We ran PBEsol on HSE06 geometries on a Ta_Si center in Si (charge -1, spin 1, about Td symmetry, nucleus: Si with 4 Si at 2.36 Å, 6.67 Å from the atom with the most spin, mean of 12 alike) and found that its net spin within the atom's Voronoi cell is 0.002 electrons.